Compound	Case	Theory	Remark	Result
CNCNC(ads) → CNC(ads) + CN(ads) on Ni(111)	-	RPBE//rev-vdW-DF2	-	transition-state energy relative to the adsorbed reactant 0.67 eV
the reaction RuHCl3* → RuCl3* + H* on Ru(0001)	-	RPBE//rev-vdW-DF2	-	transition-state energy relative to the adsorbed reactant 0.46 eV
the reaction H2O* → OH* + H* on Si/Ti-terminated C54-TiSi2(131) (axes a < b < c)	-	r²SCAN+rVV10//rev-vdW-DF2	the same calculation in rev-vdW-DF2 missed its lab check	transition-state energy relative to the adsorbed reactant 0.55 eV; TS energy vs. gas-phase reactant -0.70 eV
PF$_2$O* → PFO* + F* on Ir(111)	-	optB88-vdW//rev-vdW-DF2	the same calculation in rev-vdW-DF2 missed its lab check	transition-state energy relative to the adsorbed reactant 1.42 eV
reaction PhEt* → cyclo[C(CHCH3)CHCHCHCHCH]* + H* on Mo(110)	PhEt: ethylbenzene	r²SCAN+rVV10//rev-vdW-DF2	the same calculation in rev-vdW-DF2 missed its lab check	transition-state energy relative to the adsorbed reactant 0.17 eV; TS energy vs. gas-phase reactant -2.77 eV
C$_2$H$_2$* dissociation to 2 CH* on Rh(111) pre-covered with 4.0 I atoms/nm²	cell cross-section 1.01 nm^2	RPBE//rev-vdW-DF2	only an estimate, as no saddle converged	transition-state energy relative to the adsorbed reactant 0.54 eV; reverse barrier height, E$_b$,rev, from products at infinite separation on the surface 0.98 eV
reaction Ti(N(CH3)2)(Cp)* → Ti(N(CH3)2)* + (Cp)* on Al-terminated Al3Ti(110)	-	r²SCAN+rVV10//rev-vdW-DF2	the same calculation in rev-vdW-DF2 missed its lab check; the program warned about an electronic state	transition-state energy relative to the adsorbed reactant 2.38 eV
O atom transfer from adsorbed CO$_2$ to the Si-terminated (112) surface of tetragonal MoSi$_2$, leaving CO*	-	optB88-vdW//rev-vdW-DF2	the same calculation in rev-vdW-DF2 missed its lab check	transition-state energy relative to the adsorbed reactant 0.59 eV; TS energy vs. gas-phase reactant -0.24 eV
reaction Co(tmeda)* → Co* + tmeda* on Co(0001)	tmeda: tetramethylethylenediamine	optB88-vdW//rev-vdW-DF2	the same calculation in rev-vdW-DF2 missed its lab check	transition-state energy relative to the adsorbed reactant 1.43 eV
Mo(NH$_3$)Cl$_3$* → MoCl$_3$* + NH$_3$* on the Mo/N-terminated β-Mo$_2$N(001) surface	-	optB88-vdW//rev-vdW-DF2	the same calculation in rev-vdW-DF2 missed its lab check; the barrier may be far too high, as the path may not begin at the reactant's lowest pose	transition-state energy relative to the adsorbed reactant 0.83 eV
surface reaction CH$_3$CHCH$_3$_ads → CH$_3$CCH$_3$_ads + H_ads on NiSi(111), Ni/Si termination	-	optB88-vdW//rev-vdW-DF2	the same calculation in rev-vdW-DF2 missed its lab check; the barrier may be too low, as DFT didn't follow the whole path	transition-state energy relative to the adsorbed reactant 1.53 eV
breakdown of CH$_2$CH already adsorbed on Al/Ir-terminated IrAl(110) into CH$_2$* and CH*	-	optB88-vdW//rev-vdW-DF2	the same calculation in rev-vdW-DF2 missed its lab check	transition-state energy relative to the adsorbed reactant 1.39 eV
the reaction AlH(EtCp)* → Al(EtCp)* + H* on Al/Co-terminated CoAl(110)	-	RPBE//rev-vdW-DF2	-	transition-state energy relative to the adsorbed reactant 0.03 eV
the reaction CCC* → C2* + C* on Al-terminated θ-CuAl2(001)	-	r²SCAN+rVV10//rev-vdW-DF2	the same calculation in rev-vdW-DF2 missed its lab check; the surface itself rearranges; a much lower path may exist	transition-state energy relative to the adsorbed reactant 1.43 eV
reaction Ni(CH3N(CH3)CH2C(CH3)O)(dmap)* → Ni(dmap)* + CH3N(CH3)CH2C(CH3)O* on Ni-terminated δ-Ni2Si(100) (axes b < a < c)	dmap: 1-dimethylamino-2-propoxide	rev-vdW-DF2	this method missed its lab check; the surface itself rearranges; the barrier may be too low, as DFT didn't follow the whole path; the barrier may be far too high, as the path may not begin at the reactant's lowest pose	transition-state energy relative to the adsorbed reactant 0.57 eV
CH$_3$NH* → CH$_2$NH* + H* on W(110)	-	RPBE//rev-vdW-DF2	-	transition-state energy relative to the adsorbed reactant 0.75 eV
SiN* dissociation to N* and Si* on Si-terminated PtSi(011) (indexed with b < a < c)	-	optB88-vdW//rev-vdW-DF2	the same calculation in rev-vdW-DF2 missed its lab check; the surface itself rearranges	transition-state energy relative to the adsorbed reactant 1.25 eV
the reaction C2H4* → 2 CH2* on Al-terminated γ-TiAl(110)	-	r²SCAN+rVV10//rev-vdW-DF2	the same calculation in rev-vdW-DF2 missed its lab check; the slab's lower magnetic state isn't used	transition-state energy relative to the adsorbed reactant 0.98 eV; TS energy vs. gas-phase reactant 0.56 eV
decomposition of surface-bound SiCl$_2$F$_2$ to SiCl$_2$F* and F* on Ru/Si-terminated CsCl-type RuSi (110)	-	RPBE//rev-vdW-DF2	DFT didn't follow the whole path; the reactant is unbound in this method, so this means little	transition-state energy relative to the adsorbed reactant 1.22 eV